{"formula": "low-density a-InGaZnO4 (ρ = 5.24 g/cm³)", "case": "O atom (bonded to 1 In and 2 Ga; 3.11 Å from the defect) (the lower in shift of 2 such) at an O vacancy (charge 0; the missing O was bonded to 2 In and 1 Ga; nearest metals In at 2.4 Å, In at 2.5 Å, Ga at 3.1 Å, Ga at 3.4 Å and In at 3.5 Å)", "xc": "r²SCAN", "remark": "not checked against measurements; a learned potential made the glass; with the core hole its sign may differ", "initial-state O 1s core-level binding energy shift relative to the O average in the defect-free film [eV]": -0.22, "defect-induced initial-state shift in the O 1s binding energy of the same atom [eV]": -0.61}